Simulation summary

| Formula | Space group | Case | Method | Remark | Result |
|---|---|---|---|---|---|
| In2O3 with an amorphous structure | - | In atom (bonded to 6 O; 3.70 Å from the defect) at an O vacancy (charge 0; the missing O was bonded to 3 In; nearest metals In at 1.5 Å, In at 1.8 Å, In at 3.0 Å, In at 3.6 Å and In at 3.7 Å) | HSE06 on r2SCAN geometries | such values missed their lab check, which had only other elements; a learned potential made the glass | ¹¹⁵In quadrupole coupling C_Q (eQV_zz/h) 109 MHz |
| GaAs (F-43m) with S on 6.25% of the As sites (1.4×10²¹ cm⁻³) | - | periodic array of neutral dopants, at the undoped r2SCAN lattice, no spin-orbit coupling | r²SCAN | not checked against measurements | rms electron–defect scattering matrix element of the dopant multiplied by supercell volume Ω, for q = 1.11 Å⁻¹ at 0.41 eV from the conduction band edge 50 eV Å³ |
| NH2CH2CH2⁻ + NH2 channel of dissociative attachment to H2NCH2CH2NH2 in the gas phase | - | parent molecule: ethylenediamine | PBE0-D3(BJ)//ωB97X-D3(BJ) | not checked against measurements | thermodynamic energy threshold E_thr at 0 K 3.43 eV |
| gas-phase ion-pair formation e⁻ + IrMeCl2 → IrCl2⁻ + CH3⁺ + e⁻ | - | - | PBE0-D3(BJ)//ωB97X-D3(BJ) | not checked against measurements | thermodynamic energy threshold E_thr at 0 K 9.43 eV |
| OH/H-terminated Si(100)-(2×1) (one of each per dimer, all OH on the same side of the dimer row) | - | surface O atom (bonded to H and Si, and to Al of the adsorbate; donating an H bond to O; 0.1 Å below the adsorbate-free surface's top heavy atom) beside intact adsorbed AlCl3, coverage 0.85 × 10¹⁴ cm⁻² | r2SCAN on r2SCAN+rVV10 geometries | - | Bader effective charge of oxygen in the ground state -1.60 e; final-state Bader charge of O, including the core-hole charge -0.98 e |
| missing O atom at the (010) 180° domain wall of ferroelectric orthorhombic HfO2 (space group Pca2₁) | - | DW type: locally Pbca with tetragonal pattern inverted and no polar-layer offset, charge: +2, defect position in nonpolar parent cell: (0.25, 0.25, 0.25), site: 4-fold O, DW area per defect: 53 Å², DW motion: O through the cation plane | LDA on r2SCAN+rVV10 geometries | not checked against measurements | domain-wall propagation barrier in the absence of the defect, at equal wall area 0.840 eV |
| N on O's site in a stack of monoclinic ZrO2(010) between TiN(001) electrodes | - | 3.4 Å from the electrode's outer plane at interface 1, in the monoclinic ZrO2, at a site bonded to 1 Ti + 2 Zr, 9.2×10¹³ per cm² | GGA-PBEsol | one site in one model; the defect moves or rebonds away from this site; includes a wider rearrangement of the stack; not checked against measurements | formation energy with EF at the electrode Fermi level, relative to N2 and O2 molecules 3.02 eV |
| wurtzite aluminum nitride | #186 | silicon-for-nitrogen substitution (Si_N) | DD-RSH-CAM | - | shortest Si–Al separation, defect charge 0 2.23 Å; magnitude of the Si displacement from its lattice site for defect charge 0 0.11 Å; shortest Si–Al separation, defect charge -1 2.20 Å; magnitude of the Si displacement from its lattice site for defect charge -1 0.02 Å |
| hexagonal lanthanum(III) oxide | - | carbon-for-lanthanum substitution (C_La), charge state +1, at the O site coordinated by 4 La at 2.37–2.45 Å | r²SCAN | - | ⟨q_Bader⟩ over 3 La atoms at 4.5 Å from the defect centre 2.10 e; ⟨q_Bader⟩ over 3 O atoms at 4.7 Å from the defect centre -1.40 e; ⟨q_Bader⟩ over 2 O atoms at 5.6 Å from the defect centre -1.44 e |
| a-SiO2 with a surface OH coverage of 4.1 per nm² | - | reaction Ru(chd)(CO)3 → Ru(chd)(CO)2* + CO (Ru(chd)(CO)3 = tricarbonyl(1,3-cyclohexadiene)ruthenium) at a full inhibitor layer of (dimethylamino)trimethylsilane (bound by SiMe3(NMe2) + H* → SiC3H9* + C2H7N; 2.8 per nm²), 1.45 nm² supercell | r2SCAN+rVV10 | not checked against measurements; a product has no bond to the surface, and might desorb; one patch of a glass that a learned potential made; the slab has a lower form | ΔEr for non-interacting reactants going to non-interacting products 1.48 eV |
| polar orthorhombic (Pca21) HfO2 with Y on 3.12% of the cation sites and Nb on 3.12% of the cation sites | - | stress-free, one quasi-random Hf30YNbO64 cell | r2SCAN+rVV10 | not checked against measurements | lattice parameter a 5.237 Å; cell parameter b 5.025 Å; lattice parameter c 5.050 Å |
| electron-impact ion-pair formation from gas-phase SiF(NCO) giving Si(NCO)⁺ and F⁻ | - | - | B2GP-PLYP-D3(BJ)//ωB97X-D3(BJ) | not checked against measurements | thermodynamic energy threshold E_thr at 0 K 9.79 eV |